Within GGA-PBE, a 2D form of GeSSe (remark: doubtful) is found to have an ionization potential of 5.67 eV.

A 2D form of Hf<sub>3</sub>Se<sub>5</sub>Te (+1.2% biaxial strain in its plane) was studied in GGA-PBE, where its ionization potential equals 5.19 eV.

A 2D form of Mo<sub>2</sub>SSe<sub>3</sub> (+1.6% biaxial strain in its plane) was studied in GGA-PBEsol (remark: doubtful), where its ionization potential equals 5.73 eV.

Within HSE06@PBE, a 2D form of W<sub>2</sub>MoS<sub>3</sub>Se<sub>3</sub> (+1.2% uniaxial strain in its plane, at right angles to a shortest lattice vector) (remark: doubtful) is found to have an ionization potential of 5.49 eV.

Within HSE06@PBE, a 2D form of In<sub>4</sub>Se<sub>3</sub>S (remark: doubtful) is found to have an ionization potential of 6.42 eV.

A 2D form of HfZrSn<sub>4</sub>S<sub>12</sub> (+4% uniaxial strain along a shortest lattice vector, other dimensions held) was studied in LAK, where its ionization potential equals 7.32 eV.

A sheet of HfSSe (+0.8% uniaxial strain along a shortest lattice vector) was studied in GGA-PBE, where its ionization potential equals 5.73 eV.

A 2D form of lithium tetrabromoaluminate was studied in HSE, where its ionization potential equals 7.69 eV.

A 2D form of AgBiCl<sub>4</sub> (+1% uniaxial strain along a shortest lattice vector) was studied in GGA-PBEsol, where its ionization potential equals 6.23 eV.

Within HSE, a 2D form of SnSSe is found to have an ionization potential of 6.74 eV.

A sheet of BiSbSeTe2 was studied in revTPSS (remark: doubtful), where its ionization potential equals 5.30 eV.

A 2D form of ThTe<sub>2</sub>I<sub>2</sub> was studied in r²SCAN, where its ionization potential equals 5.73 eV.

Within GGA-PBE, a 2D form of GeSb<sub>2</sub>S<sub>4</sub> (remark: doubtful) is found to have an ionization potential of 5.05 eV.

A 2D form of Ga<sub>4</sub>Te<sub>2</sub>SeS (-1% uniaxial strain along a shortest lattice vector) was studied in DFT-LDA, where its ionization potential equals 5.50 eV.

Within HSE, a sheet of Ge2SbAlS5 (-0.8% biaxial strain in its plane) (remark: doubtful) is found to have an ionization potential of 4.82 eV.

Within HSE06@PBE, a 2D form of Bi<sub>2</sub>Te<sub>2</sub>Se (remark: doubtful) is found to have an ionization potential of 5.70 eV.

A 2D form of Ga<sub>2</sub>SeS was studied in DFT-LDA (remark: doubtful), where its ionization potential equals 6.21 eV.

A sheet of NiIBr (+2% biaxial strain in its plane) was studied in r²SCAN (remark: doubtful), where its ionization potential equals 5.69 eV.

Within rSCAN, a two-dimensional (2D) nanosheet of VReS₂Se₂ (using the MoReS₂Se₂ cell parameters) (remark: doubtful) is found to have an ionization potential of 5.96 eV.

Within GGA-PBE, a 2D form of GaTe (+1.2% biaxial strain in its plane) is found to have an ionization potential of 5.22 eV.

A 2D form of GaS (+1.5% uniaxial strain in its plane, at right angles to a shortest lattice vector) was studied in GGA-PBE, where its ionization potential equals 6.07 eV.

A 2D form of Sb<sub>2</sub>S<sub>3</sub> (-0.8% uniaxial strain along a shortest lattice vector) was studied in SCAN, where its ionization potential equals 6.05 eV.

Within GGA-PBEsol, a sheet of SnPtSe4 is found to have an ionization potential of 5.44 eV.

Within optB86b-vdW, a 2D form of WTiMoS<sub>6</sub> (-1% uniaxial strain in its plane, at right angles to a shortest lattice vector) is found to have an ionization potential of 6.27 eV.

Within HSE06@PBE, a 2D form of Bi<sub>4</sub>SeTe<sub>5</sub> (+1.2% uniaxial strain in its plane, at right angles to a shortest lattice vector) is found to have an ionization potential of 5.56 eV.

Within GGA-PBEsol, a sheet of ZrPtSe2Te2 (+1.5% biaxial strain in its plane) (remark: doubtful) is found to have an ionization potential of 4.87 eV.

A 2D form of YTe<sub>2</sub>I<sub>2</sub> was studied in r2SCAN+SOC, where its ionization potential equals 5.76 eV.

Within GGA-PBEsol, a 2D form of HfPtS<sub>2</sub>Se<sub>2</sub> (+1.6% biaxial strain in its plane) (remark: doubtful) is found to have an ionization potential of 5.81 eV.

A 2D form of Pt<sub>2</sub>SSe<sub>3</sub> (+2.4% biaxial strain in its plane) was studied in GGA-PBEsol (remark: doubtful), where its ionization potential equals 5.91 eV.

Within GGA-PBE, a sheet of SnGeSe4 (-2.4% biaxial strain in its plane) is found to have an ionization potential of 5.56 eV.

A sheet of BiSbS3 was studied in GGA-PBEsol, where its ionization potential equals 5.98 eV.

Within PBE+D4, a sheet of CaZnCl4 (+3% biaxial strain in its plane) is found to have an ionization potential of 7.98 eV.